formula	symmetry	system	functional	heat of formation [eV atom⁻¹]
Ga3 Pt1 Sc2	P3m1	-	r2SCAN+SOC	-0.89
La1 Na1 S2	R-3m	-	r2SCAN	-2.15
Ba2 In3 Sn1	Cm	-	r2SCAN	-0.63
In1 Na1 Te2	P-3m1	-	BEEF-vdW	-0.54
Ga2AlB2N5	R3m	-	HSE06	-0.65
Mg2AuAg	Fm-3m	started as I4/mmm	LAK	-0.34
Cu4 Te4 Ti1	I-42m	-	r2SCAN+SOC	-0.35
Al1 Cd1 In1 Se1 Te3	P1	-	PET-OMat-S+D3(BJ) (machine-learned potential)	-0.43